Computed values

With HSE, we obtain for vacant O site in amorphous In–Y oxide (In:Y = 5:1) (first shell of O site = 3 In, mean, n = 5 sites) (remark: a learned potential made the glass; probably too shallow; leaves out levels buried in the valence band; some of its traps are shallow in r2SCAN, and may ionise in a larger cell) an occupied Kohn-Sham defect level with respect to the conduction band edge, charge 0 of -0.99 eV. Calculations on an Y(C) center in C in Fd-3m, #227 (charge state +1) with r²SCAN + T-matrix (remark: not checked against measurements; rough, as its electronic state depends on the k-points; rough, as a distortion around the defect is nearly unstable; its structure depends on the supercell's size) yield a lowest frequency of resonant phonon scattering, identified from phase shifts, sharp or broad of 1.8 THz.